Calculated properties

| Formula | Symmetry | Case | Functional | Average nearest-neighbor outward relaxation at the defect site [Å] | max. displacement of host atoms [Å] |
|---|---|---|---|---|---|
| InScN2 | Cm | neutral N vacancy (site 3 of 6), 36-atom cell | DFT-r2SCAN | -0.073 | 0.179 |